{"formula": "3C-carborundum", "case": "defect pair of a H interstitial defect and P replacing Si (H(i)–P(Si)), 3C polytype, charge 0, C3v symmetry, local vibrational mode: the 2nd highest of 4 found about its light atoms", "xc": "HSE06 at r2SCAN's lattice", "remark": "the defect has a further local mode, which wasn't calculated", "harmonic wavenumber [cm-1]": 1407}
{"formula": "alpha-gallium mononitride", "case": "Na replacing Ga (NaGa), charge -2, C3v symmetry, local vibrational mode: the 2nd highest of 7, mostly of atoms other than the defect's Na", "xc": "RPBE at r2SCAN's lattice", "remark": "may lie within the host's longitudinal optical band", "harmonic wavenumber [cm-1]": 755}
{"formula": "SiO2(101) (α-cristobalite, 4.9 single silanols/nm²)", "case": "band of the bend of OH bonded to Si (mixed with the bend of OH bonded to Ge; the highest in wavenumber of 3 such; one mode per cell) at the reacting site before the step Ge-O-H* + Hf(NMe2)4 → Ge-O-Hf(NMe2)3* + HNMe2 (earlier: GeCl4 binds at O-H and loses Cl as HCl, then H2O replaces the grafted group's Cl with OH, releasing HCl (three times)), A_cell = 1.6 nm²", "xc": "rev-vdW-DF2", "remark": "such values missed their lab check in r2SCAN+rVV10", "harmonic wavenumber [cm-1]": 1040}
{"formula": "2H-molybdenum(IV) sulfide", "case": "defect pair of F replacing S and C replacing S (FS–CS), 2H polytype, at the measured lattice, charge -1, Cs symmetry, local vibrational mode: the highest of 4", "xc": "RPBE", "harmonic wavenumber [cm-1]": 703}
{"formula": "zinc-blende GeSi", "case": "defect pair of a Si monovacancy and C replacing Si (VSi–CSi), an ordered alloy, charge -1, Cs symmetry, local vibrational mode: the 3rd highest of 3", "xc": "RPBE at r2SCAN's lattice", "remark": "the ground state's spin is unsure; the cell may be too small", "harmonic wavenumber (64-site cell, one k-point) [cm-1]": 498}
{"formula": "Mo(110), with half a layer of O in threefold hollows (2×1)", "case": "band of the antisymmetric Mo-N stretch of NH2 bonded to two Mo (one mode per cell) at the reacting site after the step NH3 → NH2* + H* (NH3 dissociates at a bond to H), 1.1 nm² cell", "xc": "rev-vdW-DF2", "remark": "such values missed their lab check in r2SCAN+rVV10; the product may have lower forms", "harmonic wavenumber [cm-1]": 362}
{"formula": "HfO2", "sg": "Pca21", "case": "Mg on Hf's site next to interstitial H, charge -1, C1 symmetry, local vibrational mode: the highest of 2, mainly a stretch of O-H", "xc": "RPBE at r2SCAN's lattice", "harmonic wavenumber [cm-1]": 3563}
{"formula": "β-Si3N4(0001) with 6.0 NH2/nm² and 6.0 NH/nm²", "case": "band of the rock of CH2 bonded to C and N (mixed with the rock of CH3 bonded to C; rock of CH3 bonded to N; the higher in wavenumber of 2 such; one mode per cell) at the reacting site after the step N-Hf(NH2)(NEtMe)2* + NH3 → N-Hf(NH2)2(NEtMe)* + HNEtMe (earlier: Hf(NEtMe)4 binds at N-H and loses NEtMe as HNEtMe, then NH3 replaces the grafted group's NEtMe with NH2, releasing HNEtMe), A_cell = 1.5 nm²", "xc": "rev-vdW-DF2", "remark": "such values missed their lab check in r2SCAN+rVV10; the product may have lower forms", "harmonic wavenumber [cm-1]": 1133}